Calculated properties

r2SCAN run on orthorhombic Cu2Sr3Ge3 in Cmcm finished: volume = 25 Å³ per atom
PBEsol run on rhombohedral Ir2La3 in R-3 finished: magnetic moment = 0.0 μB per atom
the study of a defect (r2SCAN, along one configuration coordinate) run on monoclinic ZnCu2SiSe2S2 in C2, Cr-for-Cu substitution (Cr_Cu) finished: width of the defect's emission band at half its height, at 300 K = 0.23 eV, defect's Huang-Rhys factor = 4.7
r2SCAN run on monoclinic Ga3Au3Ca in P2_1/m finished: volume = 19 Å³ per atom
r2SCAN+U run on rhombohedral Fe3O8 in R-3m finished: volume = 11 Å³ per atom
r2SCAN run on tetragonal Sn2GaTa5 in I4/mcm finished: density = 13.90 g/cm³, energy above competing phases = 21 meV/atom, cohesive energy = 6.28 eV/atom, states at Fermi level = 0.56 per eV per atom
PBEsol run on orthorhombic NiPrSi2 in Cmcm, (101) surface plane, nonmagnetic calculation finished: surface energy = 1.7 J/m²
r2SCAN+rVV10 run on chalcopyrite GaCuS2 in I-42d, (110) surface plane, against: water finished: semilocal ionisation energy = 5.36 eV, semilocal electron affinity = 4.08 eV
r2SCAN+U run on cubic CrCu7La8O24 in Pm-3m (remark: the magnetic order is undecided) finished: magnetic moment = 0.1 μB per atom
r2SCAN run on double perovskite IrCaSr2O6, neutral O vacancy (V_O), O-rich conditions finished: formation energy = 3.3 eV
r2SCAN run on cubic TiGe in P2_13, (110) surface plane finished: work function = 4.6 eV
r2SCAN+rVV10 run on tetragonal ZnKAsO4 in I-4 finished: formation energy = -1.7 eV per atom
r2SCAN+U+rVV10 run on triclinic MgCuP2O7 in P-1 finished: volume = 11 Å³ per atom
r2SCAN run on hexagonal NiGd6Te2 in P-62m, interstitial H atom (H_i) finished: binding energy of one added H atom = 0.90 eV, volume that one added H atom takes up = 1.5 Å³, change of the cell's net moment with one H atom added = -0.68 μB
r2SCAN+rVV10 run on Nb2Co3Ge in P63/mmc finished: shear modulus = 98 GPa, Young's modulus = 253 GPa
the study of a defect (r2SCAN, against HSE06's band edges) run on Cd2Ge2AsP3 in C2, C on P's site finished: defect's formation energy in mid-gap, under the growth that favours it = 2.26 eV, defect's formation energy in mid-gap on its cheapest site, under the growth that favours it = 2.26 eV